First-principles data

Compound  Space group  Case  Method  Magnetic moment [μB/atom]
MnAl2O4  No. 227  lattice parameters set to MnV2O4 values  SCAN  0.7